Computed values

BiVO3 [P21/c, monoclinic] by r2SCAN+U -> atomic volume 12.0 Å3/atom
NiBeP [F-43m, cubic], (111) surface by the study of adsorption in HSE06 (starting from r2SCAN's structures) -> chlorine adsorption energy calculated with the HSE06 hybrid functional -1.15 eV, HSE06 adsorption energy of OH -0.63 eV, HSE06 adsorption energy of Cl relative to that of OH -0.52 eV
PdInTe4 [C2/c] by r2SCAN+rVV10 -> energy above the convex hull of competing phases 50 meV/atom, DOS at E_F 0.41 per eV per atom
Tc3P [C2/m, monoclinic] by r²SCAN -> net magnetization 0.00 μB/atom
KLi9Ba17Sc9Ge12Si6 [Pmm2, orthorhombic] by r2SCAN+rVV10 -> computed VBM–CBM gap 0.00 eV
Pt2As3 [R-3c, rhombohedral] by r²SCAN -> atomic volume 19.1 Å3/atom
FeCoAlB [F-43m, cubic] by r²SCAN -> net magnetization 0.00 μB/atom
Ta3Ga2B4 [Immm, orthorhombic] by r²SCAN -> net magnetization 0.00 μB/atom
VO2F [P21/c], (101) surface by r2SCAN+U+rVV10 -> valence band maximum below the vacuum level 8.95 eV
CsSbO3 [R-3, rhombohedral], (0001) surface by r2SCAN+rVV10 -> valence band maximum below the vacuum level 3.84 eV
Ti16Cu11P16S8 [P-3m1, trigonal] by r²SCAN -> crystal density 4.69 g cm⁻³, energy above the convex hull of competing phases 64 meV/atom, cohesive energy of the solid 4.79 eV atom⁻¹, DOS at E_F 0.38 per eV per atom
HfTi2SiC2 [P63/mmc, hexagonal], rich: C by r²SCAN -> surface energy of the most stable facet and termination in the C-rich limit 2.03 J/m², electron work function for the energetically most favorable surface orientation and termination in the carbon-rich limit 3.93 eV
IrSbP [P213, cubic] by HSE06 -> computed VBM–CBM gap 0.00 eV
Rb3Pd9Ge4Si2 [Cmcm, orthorhombic] by r²SCAN -> formation energy from the elements -0.46 eV atom⁻¹
AcSi2 [P6/mmm, hexagonal], (10-11) surface by PBEsol -> E_surf 0.78 J/m²
NaLiMgSn2Se4 [R3m, rhombohedral] by r2SCAN+rVV10 -> crystal density 4.54 g cm⁻³, energy above the convex hull of competing phases 45 meV/atom, cohesive energy of the solid 3.43 eV atom⁻¹